Computed values

Within r2SCAN+D3(BJ)-ATM, triclinic BaCl4 (#2) (remark: doubtful) is found to have a CBM effective mass of 1.72 m0.
triclinic CsRbHOCl (#1) was studied in HISS, where its CBM effective mass equals 0.45 m0.
Within DFT-r2SCAN, triclinic La5YMo2O12 (#1) (remark: not the ground state) is found to have a CBM effective mass of 1.86 m0.
tetragonal PbSi4C5 (#119) was studied in mBEEF, where its CBM effective mass equals 0.32 m0.
orthorhombic Ga3AlP2N2 (#35) was studied in AK13, where its CBM effective mass equals 0.19 m0.
Within r2SCAN+D3(BJ), monoclinic PoTe3Se8 (#10) (remark: doubtful: the gap is so narrow that the bands may be inverted) is found to have a CBM effective mass of 0.09 m0.
Within PBEsol+SOC, orthorhombic Ga4S4TeSe (#44) (remark: doubtful) is found to have a CBM effective mass of 0.44 m0.
Within DFT-r2SCAN, rhombohedral VFe4AlSi2 (#166) (remark: doubtful) is found to have a CBM effective mass of 2.11 m0.
tetragonal PbNbNO2 (#108) was studied in SCAN (remark: doubtful), where its CBM effective mass equals 0.68 m0.
Within r2SCAN+rVV10, monoclinic strontium orthoplumbate (#11) is found to have a CBM effective mass of 0.51 m0.
Within optPBE-vdW, tetragonal MgAu2Se4 (#88) (remark: doubtful: the gap is so narrow that the bands may be inverted) is found to have a CBM effective mass of 0.69 m0.
Within DFT-PBEsol, tetragonal LuAu2GaS4 (#82) is found to have a CBM effective mass of 0.19 m0.
trigonal CsSrInI6 (#149) was studied in r2SCAN+D3(BJ), where its CBM effective mass equals 0.76 m0.
trigonal ZrTiSn2C4 (#156) was studied in r2SCAN+rVV10, where its CBM effective mass equals 0.51 m0.
Pb3S2BrCl (Cm) was studied in DFT (LDA), where its CBM effective mass equals 0.30 m0.
Within TM, cubic tribarium silicate (#215) is found to have a CBM effective mass of 0.42 m0.